Relaxed structures from a DFT study of atomic H adsorbed on Ir(111) precovered with 6.2 CN per nm²

They can include metastable forms and reference structures, such as a clean host or a free molecule. Learned potentials proposed many of the starting structures, and made any amorphous part.

A slab (C10Ir150N10), relaxed in rev-vdW-DF2 with the first 100 atoms held:
170
Lattice="13.643 0 0 -6.8215 11.8152 0 0 0 27.5" pbc="T T F"
Ir 1.364 0.788 6
Ir 4.093 0.788 6
Ir 6.821 0.788 6
Ir 9.55 0.788 6
Ir 12.279 0.788 6
Ir 0 3.151 6
Ir 2.729 3.151 6
Ir 5.457 3.151 6
Ir 8.186 3.151 6
Ir 10.914 3.151 6
Ir -1.364 5.514 6
Ir 1.364 5.514 6
Ir 4.093 5.514 6
Ir 6.822 5.514 6
Ir 9.55 5.514 6
Ir -2.729 7.877 6
Ir 0 7.877 6
Ir 2.729 7.877 6
Ir 5.457 7.877 6
Ir 8.186 7.877 6
Ir -4.093 10.24 6
Ir -1.364 10.24 6
Ir 1.364 10.24 6
Ir 4.093 10.24 6
Ir 6.822 10.24 6
Ir 0 0 8.228
Ir 2.729 0 8.228
Ir 5.457 0 8.228
Ir 8.186 0 8.228
Ir 10.914 0 8.228
Ir -1.364 2.363 8.228
Ir 1.364 2.363 8.228
Ir 4.093 2.363 8.228
Ir 6.822 2.363 8.228
Ir 9.55 2.363 8.228
Ir -2.729 4.726 8.228
Ir 0 4.726 8.228
Ir 2.729 4.726 8.228
Ir 5.457 4.726 8.228
Ir 8.186 4.726 8.228
Ir -4.093 7.089 8.228
Ir -1.364 7.089 8.228
Ir 1.364 7.089 8.228
Ir 4.093 7.089 8.228
Ir 6.821 7.089 8.228
Ir -5.457 9.452 8.228
Ir -2.729 9.452 8.228
Ir 0 9.452 8.228
Ir 2.729 9.452 8.228
Ir 5.457 9.452 8.228
Ir 0 1.575 10.456
Ir 2.729 1.575 10.456
Ir 5.457 1.575 10.456
Ir 8.186 1.575 10.456
Ir 10.914 1.575 10.456
Ir -1.364 3.938 10.456
Ir 1.364 3.938 10.456
Ir 4.093 3.938 10.456
Ir 6.822 3.938 10.456
Ir 9.55 3.938 10.456
Ir -2.729 6.301 10.456
Ir 0 6.301 10.456
Ir 2.729 6.301 10.456
Ir 5.457 6.301 10.456
Ir 8.186 6.301 10.456
Ir -4.093 8.665 10.456
Ir -1.364 8.665 10.456
Ir 1.364 8.665 10.456
Ir 4.093 8.665 10.456
Ir 6.821 8.665 10.456
Ir -5.457 11.027 10.456
Ir -2.729 11.027 10.456
Ir 0 11.027 10.456
Ir 2.729 11.027 10.456
Ir 5.457 11.027 10.456
Ir 1.364 0.788 12.684
Ir 4.093 0.788 12.684
Ir 6.821 0.788 12.684
Ir 9.55 0.788 12.684
Ir 12.279 0.788 12.684
Ir 0 3.151 12.684
Ir 2.729 3.151 12.684
Ir 5.457 3.151 12.684
Ir 8.186 3.151 12.684
Ir 10.914 3.151 12.684
Ir -1.364 5.514 12.684
Ir 1.364 5.514 12.684
Ir 4.093 5.514 12.684
Ir 6.822 5.514 12.684
Ir 9.55 5.514 12.684
Ir -2.729 7.877 12.684
Ir 0 7.877 12.684
Ir 2.729 7.877 12.684
Ir 5.457 7.877 12.684
Ir 8.186 7.877 12.684
Ir -4.093 10.24 12.684
Ir -1.364 10.24 12.684
Ir 1.364 10.24 12.684
Ir 4.093 10.24 12.684
Ir 6.822 10.24 12.684
Ir 8.196 0.021 14.923
Ir 1.356 2.369 14.891
Ir 4.097 2.364 14.888
Ir 6.815 2.361 14.908
Ir 9.563 2.355 14.926
Ir -2.725 4.722 14.885
Ir 0.005 4.733 14.949
Ir 2.732 4.739 14.924
Ir 5.458 4.708 14.927
Ir 8.182 4.732 14.906
Ir -4.089 7.085 14.923
Ir -1.375 7.085 14.914
Ir 1.368 7.076 14.897
Ir 4.106 7.094 14.896
Ir 6.824 7.09 14.883
Ir 5.467 9.449 14.947
Ir -2.72 9.459 14.928
Ir 0.001 9.457 14.887
Ir 2.743 9.455 14.881
Ir 8.173 9.458 14.924
Ir -4.087 11.805 14.899
Ir -1.34 11.809 14.922
Ir 4.092 11.808 14.914
Ir 6.813 11.804 14.919
Ir -1.35 2.355 14.954
Ir 2.736 1.586 17.008
Ir 9.553 3.958 17.032
Ir 5.471 6.267 17.041
Ir 1.375 8.653 16.999
Ir 0.016 1.631 17.11
Ir 5.442 1.574 17.133
Ir 8.203 1.581 17.108
Ir 10.901 1.617 17.139
Ir 4.138 3.948 17.12
Ir -2.773 6.318 17.122
Ir 0.043 6.294 17.107
Ir 2.741 6.312 17.108
Ir -4.067 8.688 17.053
Ir 6.805 8.703 17.126
Ir -2.727 10.977 17.128
Ir -0.01 11.016 17.103
Ir 2.708 11.019 17.122
Ir -1.34 3.931 17.174
Ir 1.363 3.961 17.173
Ir 6.804 3.958 17.172
Ir 8.194 6.3 17.165
Ir -1.389 8.683 17.163
Ir 4.117 8.669 17.168
Ir -5.439 10.995 17.159
Ir 5.424 11.005 17.171
C 11.663 0.203 18.748
C 1.11 0.354 18.691
C 4.752 0.67 18.73
C 7.532 3.041 18.738
C 2.527 3.761 18.736
C -2.109 4.807 18.74
C 7.638 7.311 18.744
C -0.571 7.811 18.705
C 1.591 10.835 18.726
C 3.566 7.685 18.758
N 0.015 6.969 19.338
N 11.184 1.108 19.379
N 0.745 1.292 19.351
N 8.091 2.188 19.377
N 3.547 3.686 19.368
N -2.735 5.619 19.37
N 3.089 6.79 19.403
N 7.121 8.182 19.393
N 0.602 10.758 19.401
N -2.61 11.636 19.386

A slab (C10Ir150N10), relaxed in rev-vdW-DF2 with the first 100 atoms held:
170
Lattice="13.643 0 0 -6.8215 11.8152 0 0 0 27.5" pbc="T T F"
Ir 1.364 0.788 6
Ir 4.093 0.788 6
Ir 6.821 0.788 6
Ir 9.55 0.788 6
Ir 12.279 0.788 6
Ir 0 3.151 6
Ir 2.729 3.151 6
Ir 5.457 3.151 6
Ir 8.186 3.151 6
Ir 10.914 3.151 6
Ir -1.364 5.514 6
Ir 1.364 5.514 6
Ir 4.093 5.514 6
Ir 6.822 5.514 6
Ir 9.55 5.514 6
Ir -2.729 7.877 6
Ir 0 7.877 6
Ir 2.729 7.877 6
Ir 5.457 7.877 6
Ir 8.186 7.877 6
Ir -4.093 10.24 6
Ir -1.364 10.24 6
Ir 1.364 10.24 6
Ir 4.093 10.24 6
Ir 6.822 10.24 6
Ir 0 0 8.228
Ir 2.729 0 8.228
Ir 5.457 0 8.228
Ir 8.186 0 8.228
Ir 10.914 0 8.228
Ir -1.364 2.363 8.228
Ir 1.364 2.363 8.228
Ir 4.093 2.363 8.228
Ir 6.822 2.363 8.228
Ir 9.55 2.363 8.228
Ir -2.729 4.726 8.228
Ir 0 4.726 8.228
Ir 2.729 4.726 8.228
Ir 5.457 4.726 8.228
Ir 8.186 4.726 8.228
Ir -4.093 7.089 8.228
Ir -1.364 7.089 8.228
Ir 1.364 7.089 8.228
Ir 4.093 7.089 8.228
Ir 6.821 7.089 8.228
Ir -5.457 9.452 8.228
Ir -2.729 9.452 8.228
Ir 0 9.452 8.228
Ir 2.729 9.452 8.228
Ir 5.457 9.452 8.228
Ir 0 1.575 10.456
Ir 2.729 1.575 10.456
Ir 5.457 1.575 10.456
Ir 8.186 1.575 10.456
Ir 10.914 1.575 10.456
Ir -1.364 3.938 10.456
Ir 1.364 3.938 10.456
Ir 4.093 3.938 10.456
Ir 6.822 3.938 10.456
Ir 9.55 3.938 10.456
Ir -2.729 6.301 10.456
Ir 0 6.301 10.456
Ir 2.729 6.301 10.456
Ir 5.457 6.301 10.456
Ir 8.186 6.301 10.456
Ir -4.093 8.665 10.456
Ir -1.364 8.665 10.456
Ir 1.364 8.665 10.456
Ir 4.093 8.665 10.456
Ir 6.821 8.665 10.456
Ir -5.457 11.027 10.456
Ir -2.729 11.027 10.456
Ir 0 11.027 10.456
Ir 2.729 11.027 10.456
Ir 5.457 11.027 10.456
Ir 1.364 0.788 12.684
Ir 4.093 0.788 12.684
Ir 6.821 0.788 12.684
Ir 9.55 0.788 12.684
Ir 12.279 0.788 12.684
Ir 0 3.151 12.684
Ir 2.729 3.151 12.684
Ir 5.457 3.151 12.684
Ir 8.186 3.151 12.684
Ir 10.914 3.151 12.684
Ir -1.364 5.514 12.684
Ir 1.364 5.514 12.684
Ir 4.093 5.514 12.684
Ir 6.822 5.514 12.684
Ir 9.55 5.514 12.684
Ir -2.729 7.877 12.684
Ir 0 7.877 12.684
Ir 2.729 7.877 12.684
Ir 5.457 7.877 12.684
Ir 8.186 7.877 12.684
Ir -4.093 10.24 12.684
Ir -1.364 10.24 12.684
Ir 1.364 10.24 12.684
Ir 4.093 10.24 12.684
Ir 6.822 10.24 12.684
Ir 2.719 0.004 14.92
Ir 1.347 2.345 14.911
Ir 4.093 2.349 14.925
Ir 6.811 2.367 14.921
Ir 9.53 2.353 14.911
Ir 12.261 2.352 14.892
Ir -0.019 4.715 14.91
Ir 2.71 4.715 14.894
Ir 5.438 4.708 14.91
Ir 8.185 4.711 14.92
Ir 10.904 4.73 14.923
Ir -1.362 7.074 14.924
Ir 1.356 7.095 14.923
Ir 4.073 7.075 14.905
Ir 6.803 7.082 14.898
Ir 9.537 7.071 14.911
Ir -2.742 9.442 14.889
Ir -0.015 9.435 14.913
Ir 2.726 9.439 14.913
Ir 8.162 9.441 14.924
Ir 5.436 9.457 14.923
Ir -1.382 11.805 14.91
Ir 1.348 11.804 14.894
Ir 4.075 11.799 14.908
Ir 6.819 11.801 14.925
Ir 10.831 1.525 17.04
Ir 1.282 3.888 17.04
Ir 5.379 6.251 17.038
Ir -4.16 8.613 17.04
Ir -0.078 10.976 17.04
Ir 5.421 1.544 17.112
Ir 2.684 1.557 17.107
Ir 6.777 3.924 17.105
Ir 9.513 3.908 17.111
Ir -2.771 6.283 17.109
Ir -0.035 6.271 17.111
Ir 8.171 6.308 17.149
Ir 1.332 8.648 17.108
Ir 4.075 8.632 17.147
Ir 6.832 8.652 17.119
Ir -5.491 10.998 17.113
Ir 5.418 11.011 17.108
Ir -0.015 1.579 17.155
Ir 8.18 1.563 17.151
Ir -1.37 3.924 17.15
Ir 4.078 3.938 17.155
Ir 2.727 6.285 17.158
Ir -1.373 8.668 17.156
Ir -2.731 11.013 17.15
Ir 2.712 11.03 17.152
C 12.875 0.686 18.722
C 7.033 1.357 18.72
C 3.33 3.042 18.723
C 11.124 3.716 18.719
C 7.415 5.417 18.717
C 1.571 6.074 18.719
C -2.122 7.769 18.722
C 5.221 8.466 18.727
C 1.992 10.127 18.729
C -3.88 10.807 18.718
N 6.028 1.252 19.374
N 2.74 2.214 19.367
N 10.119 3.611 19.372
N 6.828 4.58 19.354
N 0.569 5.974 19.378
N -2.71 6.936 19.363
N 6.229 8.407 19.38
N 1.419 9.295 19.384
N -4.892 10.718 19.365
N 5.456 11.673 19.36

A slab (C10Ir150N10), relaxed in rev-vdW-DF2 with the first 100 atoms held:
170
Lattice="13.643 0 0 -6.8215 11.8152 0 0 0 27.5" pbc="T T F"
Ir 1.364 0.788 6
Ir 4.093 0.788 6
Ir 6.821 0.788 6
Ir 9.55 0.788 6
Ir 12.279 0.788 6
Ir 0 3.151 6
Ir 2.729 3.151 6
Ir 5.457 3.151 6
Ir 8.186 3.151 6
Ir 10.914 3.151 6
Ir -1.364 5.514 6
Ir 1.364 5.514 6
Ir 4.093 5.514 6
Ir 6.822 5.514 6
Ir 9.55 5.514 6
Ir -2.729 7.877 6
Ir 0 7.877 6
Ir 2.729 7.877 6
Ir 5.457 7.877 6
Ir 8.186 7.877 6
Ir -4.093 10.24 6
Ir -1.364 10.24 6
Ir 1.364 10.24 6
Ir 4.093 10.24 6
Ir 6.822 10.24 6
Ir 0 0 8.228
Ir 2.729 0 8.228
Ir 5.457 0 8.228
Ir 8.186 0 8.228
Ir 10.914 0 8.228
Ir -1.364 2.363 8.228
Ir 1.364 2.363 8.228
Ir 4.093 2.363 8.228
Ir 6.822 2.363 8.228
Ir 9.55 2.363 8.228
Ir -2.729 4.726 8.228
Ir 0 4.726 8.228
Ir 2.729 4.726 8.228
Ir 5.457 4.726 8.228
Ir 8.186 4.726 8.228
Ir -4.093 7.089 8.228
Ir -1.364 7.089 8.228
Ir 1.364 7.089 8.228
Ir 4.093 7.089 8.228
Ir 6.821 7.089 8.228
Ir -5.457 9.452 8.228
Ir -2.729 9.452 8.228
Ir 0 9.452 8.228
Ir 2.729 9.452 8.228
Ir 5.457 9.452 8.228
Ir 0 1.575 10.456
Ir 2.729 1.575 10.456
Ir 5.457 1.575 10.456
Ir 8.186 1.575 10.456
Ir 10.914 1.575 10.456
Ir -1.364 3.938 10.456
Ir 1.364 3.938 10.456
Ir 4.093 3.938 10.456
Ir 6.822 3.938 10.456
Ir 9.55 3.938 10.456
Ir -2.729 6.301 10.456
Ir 0 6.301 10.456
Ir 2.729 6.301 10.456
Ir 5.457 6.301 10.456
Ir 8.186 6.301 10.456
Ir -4.093 8.665 10.456
Ir -1.364 8.665 10.456
Ir 1.364 8.665 10.456
Ir 4.093 8.665 10.456
Ir 6.821 8.665 10.456
Ir -5.457 11.027 10.456
Ir -2.729 11.027 10.456
Ir 0 11.027 10.456
Ir 2.729 11.027 10.456
Ir 5.457 11.027 10.456
Ir 1.364 0.788 12.684
Ir 4.093 0.788 12.684
Ir 6.821 0.788 12.684
Ir 9.55 0.788 12.684
Ir 12.279 0.788 12.684
Ir 0 3.151 12.684
Ir 2.729 3.151 12.684
Ir 5.457 3.151 12.684
Ir 8.186 3.151 12.684
Ir 10.914 3.151 12.684
Ir -1.364 5.514 12.684
Ir 1.364 5.514 12.684
Ir 4.093 5.514 12.684
Ir 6.822 5.514 12.684
Ir 9.55 5.514 12.684
Ir -2.729 7.877 12.684
Ir 0 7.877 12.684
Ir 2.729 7.877 12.684
Ir 5.457 7.877 12.684
Ir 8.186 7.877 12.684
Ir -4.093 10.24 12.684
Ir -1.364 10.24 12.684
Ir 1.364 10.24 12.684
Ir 4.093 10.24 12.684
Ir 6.822 10.24 12.684
Ir 5.479 0.002 14.924
Ir 8.191 0.017 14.897
Ir -1.353 2.349 14.934
Ir 1.362 2.366 14.892
Ir 4.103 2.366 14.89
Ir 6.823 2.371 14.915
Ir 9.566 2.372 14.933
Ir -2.727 4.727 14.896
Ir 0.01 4.742 14.932
Ir 2.731 4.743 14.921
Ir 5.454 4.712 14.93
Ir 8.187 4.725 14.931
Ir -4.09 7.084 14.913
Ir -1.378 7.085 14.927
Ir 1.368 7.084 14.896
Ir 4.104 7.094 14.895
Ir 6.826 7.086 14.885
Ir -2.723 9.459 14.93
Ir -0.004 9.459 14.893
Ir 2.74 9.456 14.885
Ir 5.464 9.45 14.944
Ir 8.17 9.461 14.924
Ir -4.085 11.807 14.902
Ir 4.087 11.81 14.911
Ir 6.812 11.802 14.91
Ir 2.742 1.587 17.011
Ir 5.455 6.282 17.04
Ir 1.365 8.659 17.003
Ir 0.006 1.629 17.107
Ir 8.192 1.621 17.059
Ir 10.895 1.619 17.138
Ir -1.325 3.938 17.062
Ir 4.128 3.949 17.12
Ir -2.737 6.321 17.123
Ir 0.007 6.269 17.122
Ir 2.728 6.314 17.108
Ir 8.161 6.326 17.131
Ir -4.073 8.696 17.053
Ir 6.799 8.713 17.122
Ir -2.729 10.985 17.131
Ir -0.01 11.031 17.103
Ir 2.7 11.033 17.118
Ir 5.477 1.593 17.162
Ir 6.809 3.932 17.186
Ir 9.551 3.927 17.166
Ir 1.34 3.965 17.164
Ir -1.387 8.686 17.171
Ir 4.103 8.679 17.168
Ir -5.443 11.002 17.156
Ir 5.416 11.012 17.171
C 1.1 0.358 18.69
C 4.756 0.681 18.733
C 2.505 3.75 18.721
C 7.62 7.321 18.735
C -0.588 7.801 18.719
C 1.591 10.954 18.734
C 11.655 0.206 18.753
C 10.183 4.88 18.752
C 3.55 7.69 18.754
C 6.882 3.945 19.14
N -0.02 6.941 19.343
N 11.164 1.097 19.393
N 0.733 1.294 19.352
N 3.525 3.667 19.354
N -2.926 5.753 19.385
N 3.068 6.786 19.383
N 7.11 8.188 19.393
N 0.606 10.916 19.418
N -2.621 11.635 19.363
N 6.962 3.969 20.31

A slab (C10Ir150N10), relaxed in rev-vdW-DF2 with the first 100 atoms held:
170
Lattice="13.643 0 0 -6.8215 11.8152 0 0 0 27.5" pbc="T T F"
Ir 1.364 0.788 6
Ir 4.093 0.788 6
Ir 6.821 0.788 6
Ir 9.55 0.788 6
Ir 12.279 0.788 6
Ir 0 3.151 6
Ir 2.729 3.151 6
Ir 5.457 3.151 6
Ir 8.186 3.151 6
Ir 10.914 3.151 6
Ir -1.364 5.514 6
Ir 1.364 5.514 6
Ir 4.093 5.514 6
Ir 6.822 5.514 6
Ir 9.55 5.514 6
Ir -2.729 7.877 6
Ir 0 7.877 6
Ir 2.729 7.877 6
Ir 5.457 7.877 6
Ir 8.186 7.877 6
Ir -4.093 10.24 6
Ir -1.364 10.24 6
Ir 1.364 10.24 6
Ir 4.093 10.24 6
Ir 6.822 10.24 6
Ir 0 0 8.228
Ir 2.729 0 8.228
Ir 5.457 0 8.228
Ir 8.186 0 8.228
Ir 10.914 0 8.228
Ir -1.364 2.363 8.228
Ir 1.364 2.363 8.228
Ir 4.093 2.363 8.228
Ir 6.822 2.363 8.228
Ir 9.55 2.363 8.228
Ir -2.729 4.726 8.228
Ir 0 4.726 8.228
Ir 2.729 4.726 8.228
Ir 5.457 4.726 8.228
Ir 8.186 4.726 8.228
Ir -4.093 7.089 8.228
Ir -1.364 7.089 8.228
Ir 1.364 7.089 8.228
Ir 4.093 7.089 8.228
Ir 6.821 7.089 8.228
Ir -5.457 9.452 8.228
Ir -2.729 9.452 8.228
Ir 0 9.452 8.228
Ir 2.729 9.452 8.228
Ir 5.457 9.452 8.228
Ir 0 1.575 10.456
Ir 2.729 1.575 10.456
Ir 5.457 1.575 10.456
Ir 8.186 1.575 10.456
Ir 10.914 1.575 10.456
Ir -1.364 3.938 10.456
Ir 1.364 3.938 10.456
Ir 4.093 3.938 10.456
Ir 6.822 3.938 10.456
Ir 9.55 3.938 10.456
Ir -2.729 6.301 10.456
Ir 0 6.301 10.456
Ir 2.729 6.301 10.456
Ir 5.457 6.301 10.456
Ir 8.186 6.301 10.456
Ir -4.093 8.665 10.456
Ir -1.364 8.665 10.456
Ir 1.364 8.665 10.456
Ir 4.093 8.665 10.456
Ir 6.821 8.665 10.456
Ir -5.457 11.027 10.456
Ir -2.729 11.027 10.456
Ir 0 11.027 10.456
Ir 2.729 11.027 10.456
Ir 5.457 11.027 10.456
Ir 1.364 0.788 12.684
Ir 4.093 0.788 12.684
Ir 6.821 0.788 12.684
Ir 9.55 0.788 12.684
Ir 12.279 0.788 12.684
Ir 0 3.151 12.684
Ir 2.729 3.151 12.684
Ir 5.457 3.151 12.684
Ir 8.186 3.151 12.684
Ir 10.914 3.151 12.684
Ir -1.364 5.514 12.684
Ir 1.364 5.514 12.684
Ir 4.093 5.514 12.684
Ir 6.822 5.514 12.684
Ir 9.55 5.514 12.684
Ir -2.729 7.877 12.684
Ir 0 7.877 12.684
Ir 2.729 7.877 12.684
Ir 5.457 7.877 12.684
Ir 8.186 7.877 12.684
Ir -4.093 10.24 12.684
Ir -1.364 10.24 12.684
Ir 1.364 10.24 12.684
Ir 4.093 10.24 12.684
Ir 6.822 10.24 12.684
Ir 8.187 0.007 14.929
Ir -1.353 2.362 14.936
Ir 1.357 2.357 14.898
Ir 4.098 2.373 14.893
Ir 6.816 2.362 14.918
Ir 9.537 2.364 14.901
Ir 2.729 4.724 14.886
Ir 5.46 4.72 14.948
Ir 8.179 4.726 14.928
Ir 10.904 4.729 14.885
Ir -1.356 7.082 14.906
Ir 1.364 7.088 14.873
Ir 4.101 7.077 14.891
Ir 6.825 7.069 14.91
Ir 9.542 7.098 14.92
Ir -5.45 9.446 14.929
Ir 2.731 9.446 14.941
Ir 5.446 9.434 14.9
Ir -2.719 9.463 14.915
Ir 0.005 9.453 14.927
Ir -4.094 11.805 14.893
Ir -1.342 11.81 14.926
Ir 4.078 11.81 14.903
Ir 6.816 11.802 14.894
Ir -0.001 4.718 14.951
Ir 2.708 1.568 17.011
Ir -2.725 6.289 17.034
Ir 2.728 6.29 17.021
Ir 10.92 1.521 17.051
Ir -0.037 1.576 17.129
Ir 5.444 1.577 17.122
Ir 8.21 1.581 17.121
Ir -1.32 3.935 17.127
Ir 4.107 3.946 17.113
Ir 9.58 3.955 17.119
Ir -0.02 6.26 17.125
Ir 1.362 8.613 17.124
Ir -4.146 8.681 17.135
Ir -1.376 8.661 17.134
Ir 4.095 8.678 17.126
Ir 6.835 8.681 17.05
Ir -2.757 11.022 17.092
Ir -0.013 11.009 17.124
Ir 5.409 11.01 17.055
Ir 1.344 3.922 17.169
Ir 6.812 3.936 17.163
Ir 5.465 6.275 17.169
Ir 8.19 6.31 17.189
Ir -5.485 10.993 17.171
Ir 2.754 11.025 17.19
C 0.814 0.204 18.749
C 4.654 0.729 18.705
C 2.495 3.875 18.749
C 10.713 3.878 18.726
C 4.916 7.294 18.75
C 0.936 7.561 18.733
C -2.506 8.537 18.729
C 7.412 2.979 18.771
C 1.584 10.939 18.758
C 8.154 6.226 19.139
N 0.306 1.09 19.386
N 7.949 2.127 19.422
N -1.928 3.876 19.391
N 3.52 3.897 19.378
N 0.498 6.666 19.404
N 4.392 8.168 19.39
N -3.516 8.557 19.38
N 0.552 10.917 19.374
N -2.757 11.73 19.363
N 8.107 6.124 20.307

A slab (C10HIr150N10), relaxed in rev-vdW-DF2 with the first 100 atoms held:
171
Lattice="13.643 0 0 -6.8215 11.8152 0 0 0 27.5" pbc="T T F"
Ir 1.364 0.788 6
Ir 4.093 0.788 6
Ir 6.821 0.788 6
Ir 9.55 0.788 6
Ir 12.279 0.788 6
Ir 0 3.151 6
Ir 2.729 3.151 6
Ir 5.457 3.151 6
Ir 8.186 3.151 6
Ir 10.914 3.151 6
Ir -1.364 5.514 6
Ir 1.364 5.514 6
Ir 4.093 5.514 6
Ir 6.822 5.514 6
Ir 9.55 5.514 6
Ir -2.729 7.877 6
Ir 0 7.877 6
Ir 2.729 7.877 6
Ir 5.457 7.877 6
Ir 8.186 7.877 6
Ir -4.093 10.24 6
Ir -1.364 10.24 6
Ir 1.364 10.24 6
Ir 4.093 10.24 6
Ir 6.822 10.24 6
Ir 0 0 8.228
Ir 2.729 0 8.228
Ir 5.457 0 8.228
Ir 8.186 0 8.228
Ir 10.914 0 8.228
Ir -1.364 2.363 8.228
Ir 1.364 2.363 8.228
Ir 4.093 2.363 8.228
Ir 6.822 2.363 8.228
Ir 9.55 2.363 8.228
Ir -2.729 4.726 8.228
Ir 0 4.726 8.228
Ir 2.729 4.726 8.228
Ir 5.457 4.726 8.228
Ir 8.186 4.726 8.228
Ir -4.093 7.089 8.228
Ir -1.364 7.089 8.228
Ir 1.364 7.089 8.228
Ir 4.093 7.089 8.228
Ir 6.821 7.089 8.228
Ir -5.457 9.452 8.228
Ir -2.729 9.452 8.228
Ir 0 9.452 8.228
Ir 2.729 9.452 8.228
Ir 5.457 9.452 8.228
Ir 0 1.575 10.456
Ir 2.729 1.575 10.456
Ir 5.457 1.575 10.456
Ir 8.186 1.575 10.456
Ir 10.914 1.575 10.456
Ir -1.364 3.938 10.456
Ir 1.364 3.938 10.456
Ir 4.093 3.938 10.456
Ir 6.822 3.938 10.456
Ir 9.55 3.938 10.456
Ir -2.729 6.301 10.456
Ir 0 6.301 10.456
Ir 2.729 6.301 10.456
Ir 5.457 6.301 10.456
Ir 8.186 6.301 10.456
Ir -4.093 8.665 10.456
Ir -1.364 8.665 10.456
Ir 1.364 8.665 10.456
Ir 4.093 8.665 10.456
Ir 6.821 8.665 10.456
Ir -5.457 11.027 10.456
Ir -2.729 11.027 10.456
Ir 0 11.027 10.456
Ir 2.729 11.027 10.456
Ir 5.457 11.027 10.456
Ir 1.364 0.788 12.684
Ir 4.093 0.788 12.684
Ir 6.821 0.788 12.684
Ir 9.55 0.788 12.684
Ir 12.279 0.788 12.684
Ir 0 3.151 12.684
Ir 2.729 3.151 12.684
Ir 5.457 3.151 12.684
Ir 8.186 3.151 12.684
Ir 10.914 3.151 12.684
Ir -1.364 5.514 12.684
Ir 1.364 5.514 12.684
Ir 4.093 5.514 12.684
Ir 6.822 5.514 12.684
Ir 9.55 5.514 12.684
Ir -2.729 7.877 12.684
Ir 0 7.877 12.684
Ir 2.729 7.877 12.684
Ir 5.457 7.877 12.684
Ir 8.186 7.877 12.684
Ir -4.093 10.24 12.684
Ir -1.364 10.24 12.684
Ir 1.364 10.24 12.684
Ir 4.093 10.24 12.684
Ir 6.822 10.24 12.684
Ir 8.184 0.002 14.926
Ir 6.809 2.345 14.91
Ir 9.548 2.348 14.914
Ir 1.34 2.353 14.922
Ir 4.082 2.352 14.894
Ir 12.26 2.367 14.924
Ir 0 4.714 14.928
Ir 2.719 4.733 14.922
Ir 5.44 4.717 14.912
Ir 8.171 4.715 14.894
Ir 10.898 4.709 14.91
Ir -1.377 7.086 14.897
Ir 1.35 7.07 14.914
Ir 4.09 7.077 14.922
Ir 6.812 7.093 14.92
Ir 9.534 7.077 14.909
Ir -0.016 9.432 14.91
Ir 2.708 9.443 14.905
Ir 5.438 9.437 14.91
Ir 8.185 9.438 14.918
Ir -2.732 9.454 14.923
Ir -4.107 11.795 14.915
Ir -1.373 11.806 14.89
Ir 4.075 11.803 14.901
Ir 6.806 11.808 14.898
Ir 2.668 1.521 17.038
Ir 6.745 3.887 17.04
Ir -2.808 6.254 17.043
Ir -0.001 11.023 17.049
Ir 5.391 10.976 17.036
Ir 8.149 1.527 17.119
Ir 10.893 1.544 17.142
Ir 0.011 1.562 17.119
Ir -1.404 3.92 17.106
Ir 1.333 3.907 17.112
Ir 4.094 3.921 17.15
Ir 9.534 3.939 17.15
Ir -0.009 6.283 17.145
Ir 2.691 6.28 17.108
Ir 5.425 6.271 17.111
Ir 8.181 6.286 17.149
Ir -4.128 8.629 17.104
Ir 6.779 8.649 17.103
Ir 1.3 8.662 17.074
Ir 4.072 8.669 17.145
Ir -2.766 11.019 17.108
Ir 5.449 1.568 17.159
Ir -5.464 11.038 17.154
Ir 2.696 11.009 17.183
Ir -1.372 8.674 17.255
H -0.049 8.795 18.358
C 4.838 0.605 18.745
C 12.038 1.365 18.724
C 8.77 3.05 18.713
C 2.945 3.696 18.717
C -0.752 5.395 18.724
C 7.034 6.085 18.721
C 3.341 7.761 18.721
C -2.622 8.422 18.741
C 7.416 10.143 18.716
C 2.61 10.934 19.133
N 6.824 9.299 19.341
N -0.592 1.306 19.368
N 8.165 2.237 19.364
N 1.932 3.604 19.36
N -1.349 4.572 19.367
N 6.027 5.979 19.37
N 2.773 6.912 19.357
N -3.589 8.31 19.443
N -2.508 11.552 19.392
N 2.552 10.862 20.303
